Simulation summary

At the r²SCAN level, HfRhCuAl (F-43m) shows a λe-ph of 0.703 and a mean free path of electrons at 300 K of 2.825 nm.

According to r²SCAN, orthorhombic WTaGe2Si2 (Amm2) has a λe-ph of 0.246 and a mean free path of electrons at 300 K of 13.19 nm.

According to r²SCAN, orthorhombic CaCuAg (Imma) (remark: doubtful) has a λe-ph of 0.384.

At the PBEsol level, TaZr3C4 (Pm-3m) shows a λe-ph of 0.426 and a mean free path of electrons at 300 K of 8.606 nm.

According to r²SCAN, HfTiAl4 (F-43m) (remark: doubtful) has a λe-ph of 0.057 and a mean free path of electrons at 300 K of 34.37 nm.

According to r²SCAN, cubic MgZrPtAg (F-43m) has a λe-ph of 0.708 and a mean free path of electrons at 300 K of 2.948 nm.

According to r²SCAN, orthorhombic ZrSi (Cmcm) has a λe-ph of 0.180 and a mean free path of electrons at 300 K of 14.41 nm.

At the r²SCAN level, W2NbMo5 (C2/m) shows a λe-ph of 0.288 and a mean free path of electrons at 300 K of 17.88 nm.

According to r²SCAN, orthorhombic CaAg3Al2 (Cmmm) has a λe-ph of 0.306 and a mean free path of electrons at 300 K of 13.50 nm.

According to PBEsol, Heusler YCu2In (Fm-3m) (remark: doubtful: two programs disagree under PBEsol) has a λe-ph of 0.327.

At the PBEsol level, cubic ReO3 shows a λe-ph of 0.201 and a mean free path of electrons at 300 K of 26.45 nm.

At the r²SCAN level, orthorhombic NbWAl (Fmm2) shows a λe-ph of 0.323 and a mean free path of electrons at 300 K of 6.750 nm.

At the PBEsol level, cubic MgAl3 (Pm-3m) shows a λe-ph of 0.398 and a mean free path of electrons at 300 K of 18.22 nm.

At the r²SCAN level, orthorhombic TaSi2 (Cmcm) shows a λe-ph of 0.597 and a mean free path of electrons at 300 K of 4.533 nm.

According to PBEsol, cubic Ti2Rh6B (Fm-3m) has a λe-ph of 0.286 and a mean free path of electrons at 300 K of 7.700 nm.

According to r²SCAN, trigonal Ga2AlN2P (P3m1) (+2% biaxial strain in the (11-20) plane, other dimensions held) (remark: doubtful) has a λe-ph of 0.168 and a mean free path of electrons at 300 K of 41.97 nm.